formula & space group & case & measured & functional & remark & result \\
\hline
monoclinic ordered Cs0.5Rb0.5Sc2Hf2N5 & No. 10 & - & - & r2SCAN meta-GGA & - & average volume per atom 13 Å^3/atom \\
tetragonal Li8Mg & No. 139 & - & - & r2SCAN meta-GGA & - & crystallographic density D_x 0.71 g/cm3; formation energy ΔE_cp relative to the most competing phases 4 meV atom⁻¹; cohesive energy of the solid 1.60 eV atom⁻¹; density of states at the Fermi energy 0.46 per eV per atom \\
hexagonal UZr7B16 & No. 191 & - & - & r2SCAN meta-GGA & - & maximum on-site magnetic moment 1.49 μB; μ_0M 0.00 T; magnitude of the spin polarization at the Fermi level 0.00 %; E(lowest non-FM order) − E(FM) -23 meV per magnetic atom \\
LaAcN2 & Cm & atoms: as cut & - & G₀W₀@r²SCAN & - & theoretical E_g (G0W0) 1.48 eV \\
monoclinic CuAlSi2TeSe5 & No. 3 & - & - & HSE06 hybrid DFT & - & theoretical E_gap 1.8 eV \\
CaCd3(OH)S3Cl & Pmc21 & - & - & HSE06+D3 & - & theoretical minimum direct band gap 2.38 eV; theoretical band gap including spin-orbit coupling 2.37 eV; crystallographic density D_x 4.13 g/cm3; formation energy ΔE_cp relative to the most competing phases 59 meV atom⁻¹ \\
LuBiO2 & R-3m & neutral Bi vacancy, Bi-rich & - & r2SCAN meta-GGA & - & defect formation energy 0.2 eV \\
rhombohedral GaTe & No. 160 & - & GaTe (layered, C2/m): band gap = 1.8 eV (0 K) & HSE06 hybrid DFT & - & theoretical E_gap 1.0 eV \\
orthorhombic BeSi4O9 & No. 37 & start: r²SCAN & - & GW (G₀W₀@r²SCAN) & - & theoretical E_gap 9.5 eV \\
cubic ZrZn4 & No. 225 & - & - & revTPSS & - & theoretical E_gap 0.0 eV \\
ZnSe & - & - & density = 5.26 g/cm³ (300 K), cohesive energy = 124.5 kcal/mol & r²SCAN+rVV10 & - & crystallographic density D_x 5.34 g/cm3; formation energy ΔE_cp relative to the most competing phases -494 meV atom⁻¹; cohesive energy of the solid 3.02 eV atom⁻¹ \\
Y2Ir2O7 & Fd-3m & (110) surface & - & r2SCAN meta-GGA & - & WF 4.5 eV \\
Gd2Ti2O7 & Fd-3m & - & - & harmonic phonons (r²SCAN, with PBEsol's Born charges) & - & min ω_opt(Γ) (r2SCAN, < 0 if imaginary) 10 cm⁻¹; frequency of the top phonon branch at Γ at the r2SCAN level, ignoring LO-TO splitting 768 cm⁻¹; lowest r2SCAN vibrational frequency among modes that double the unit cell (negative for an imaginary mode) 26 cm⁻¹; frequency of the most unstable phonon mode from r2SCAN (negative, or 0 if all modes are stable) 0 cm⁻¹; maximum phonon frequency (r2SCAN) 794 cm⁻¹; ⟨ω_ph⟩ (r2SCAN) 332 cm⁻¹ \\
orthorhombic KBeB3O6 & No. 20 & - & - & r2SCAN meta-GGA & - & net magnetization 0.0 μB/atom \\
cubic Fe7Co8Al & No. 221 & - & - & r2SCAN meta-GGA & - & mean energy for a set of vacant lattice sites 2.00 eV \\
tetragonal CaCdHfS4 & No. 91 & (100) surface & - & r2SCAN meta-GGA & - & surface energy per unit area 0.6 J/m² \\
hexagonal CuBr & No. 180 & - & CuBr (F-43m): density = 5 g/cm³; CuBr (cubic, F-43m): band gap = 2.94 eV (293 K) & HSE06+D3 & - & theoretical minimum direct band gap 2.15 eV; crystallographic density D_x 5.94 g/cm3 \\
Bi11CuTa3ReO28 & P1 & - & - & HSE06 hybrid DFT & - & theoretical minimum direct band gap 2.21 eV; crystallographic density D_x 8.81 g/cm3 \\
rhombohedral Rb2Ba4Mn5TeO18 & No. 166 & - & - & r²SCAN+U & - & net magnetization 0.0 μB/atom \\
tetragonal LaMg2PN4 & No. 121 & - & - & HSE06 hybrid DFT & - & ΔE_f -1.1 eV atom⁻¹ \\
orthorhombic Ba2Ti3TaAs4O2 & No. 47 & - & - & r2SCAN meta-GGA & the magnetic order is undecided & net magnetization 0.0 μB/atom \\
tetragonal In5Bi3O & No. 140 & (211) surface & - & r²SCAN+rVV10 & - & surface energy per unit area 0.5 J/m² \\
Sr2GaRuO6 & I4/m & - & - & r2SCAN meta-GGA & - & average volume per atom 12 Å^3/atom \\
cubic Mg6ZrO8 & No. 225 & - & - & HSE06 hybrid DFT & - & theoretical minimum direct band gap 6.27 eV \\
NbGe2 & Cmcm & - & NbGe2 (CrSi2 type, P6222): density = 8.2 g/cm³ (x-ray density) & r2SCAN meta-GGA & - & crystallographic density D_x 7.86 g/cm3; formation energy ΔE_cp relative to the most competing phases 148 meV atom⁻¹; cohesive energy of the solid 4.90 eV atom⁻¹; density of states at the Fermi energy 0.51 per eV per atom \\
Ti12O25 & C2/m & - & - & HSE06 hybrid DFT & - & theoretical E_gap 3.8 eV \\
Ti3SnC2 MAX phase & - & (10-10) surface & - & r2SCAN meta-GGA & - & WF 3.9 eV \\
triclinic Na26GaNb7O32 & No. 1 & - & - & HSE06 hybrid DFT & - & theoretical minimum direct band gap 4.61 eV \\
cubic Co3ZnC & No. 221 & - & - & r2SCAN meta-GGA & - & ΔE_f 0.1 eV atom⁻¹ \\
orthorhombic NaRh2H7 & No. 65 & (010) surface & - & r2SCAN meta-GGA & - & WF 3.3 eV \\
orthorhombic ScTiCo2Si2 & No. 31 & - & - & r2SCAN meta-GGA & - & maximum on-site magnetic moment 0.92 μB; μ_0M 0.00 T; magnitude of the spin polarization at the Fermi level 0.00 %; E(lowest non-FM order) − E(FM) -24 meV per magnetic atom \\
cubic W3Os2SiC & No. 227 & - & - & DFT (PBEsol) & - & net magnetization 0.0 μB/atom \\